First-principles data

compound; space group; theory; remark; highest zone-center phonon [cm⁻¹]
NaHgF3; R3c; GGA-PBEsol; without LO-TO splitting; 400
RhSn4; P4/nbm; PET-OMat-S (machine-learned potential); without LO-TO splitting; 159
Zr5MoRh4; P4/mmm; GGA-PBEsol; without LO-TO splitting; 244
Hf5S8Se2; C2/m; rVV10; without LO-TO splitting; 316
SrAu5Zn; I-4m2; GGA-PBEsol; without LO-TO splitting; 181
La2Pd6Al; P-3m1; GGA-PBEsol; without LO-TO splitting; 384
GaGe2Bi; I-42d; PET-OMat-S (machine-learned potential); without LO-TO splitting; 246
Hf5ZrCo4; P4/mmm; PET-OMat-S (machine-learned potential); without LO-TO splitting; 175
BaCu4P2; C2/m; GGA-PBEsol; without LO-TO splitting; 344
ScCuSSe; C2/m; GGA-PBEsol; without LO-TO splitting; 311
VGaO2; R-3m; PET-MAD-S 1.6 (machine-learned potential); without LO-TO splitting; 670
Mg2NiCu; Fm-3m; LDA; without LO-TO splitting; 313